First-principles data

| Crystal | Space group | Case | Theory | Result |
|---|---|---|---|---|
| NbS | P-6m2 | - | r2SCAN+rVV10 | bulk modulus B$_0$ 194 GPa |
| FeIr | Pm$\bar{3}$m | - | r2SCAN meta-GGA | net magnetic moment μ 0.0 Bohr magnetons per atom |
| Ba$_4$Sn$_{11}$OsO$_{16}$ | P1 | - | r2SCAN meta-GGA | atomic volume 20 Å3/atom |
| LaCuOTe | P4/nmm | - | derived from a search for surface states (r2SCAN+rVV10) | semilocal E$_g$(surface)/E$_g$(bulk) 77 % |
| Sc$_3$Ga$_5$O$_{12}$ | Cm | - | G0W0 with spin-orbit coupling | theoretical band gap E$_g$ 5.5 eV |
| Mg$_4$Ta$_6$O$_{19}$ | I23 | - | r2SCAN+rVV10 | net magnetic moment μ 0.0 Bohr magnetons per atom |
| PuAg$_2$ | Immm | - | r2SCAN meta-GGA | formation enthalpy -0.1 eV/atom |
| Y2CoIn6 | Cmmm | - | r2SCAN meta-GGA | maximum magnetic moment on an individual atom 1.80 μB; saturation magnetization 0.00 T; magnitude of the spin polarisation of the Fermi-level density of states 0.00 %; energy advantage of parallel spin alignment over the best alternative arrangement -32 meV per magnetic atom |
| Hf5NbSi4 | P4/m | - | r2SCAN meta-GGA | net magnetic moment μ 0.0 Bohr magnetons per atom |
| cementite-type Pd$_3$P | - | (011) slab | r2SCAN meta-GGA | vacuum work function 4.9 eV |
| Ti5Te8 | C2/m | (11-1) surface | r2SCAN meta-GGA | surface energy σ 0.3 J/m^2 |
| Rb$_2$LaIO$_6$ | R$\bar{3}$m | - | r2SCAN meta-GGA | net magnetic moment μ 0.0 Bohr magnetons per atom |